Calculated properties

Fr₂CrSe₂ (Ibam, #72), Li substituting for Cr (Li_{Cr}), 1 in every 6 substituted by HSE06 -> cell spin magnetic moment 19 μ_B, maximum site-projected spin moment 3.522 μ_B
MgHgSe2 (Cm), (010) surface, 6.4 Å film by HSE06 -> theoretical lowest direct bandgap 2.403 eV
cubic zirconium pyrovanadate (Pa3̄, #205) by DD-PBE0 -> theoretical largest E_g near the Fermi energy 4.890 eV, theoretical electronic gap between occupied and empty levels 4.890 eV [experiment: optical gap = 2.05 eV (ceramic, 298 K, UV-vis absorption)]
Cs2TeCl4Br2 (I4/mmm), (100) surface, 7.5 Å film by HSEsol (remark: doubtful: it includes the strain energy of another functional's geometry) -> surface energy σ 0.08 J m⁻²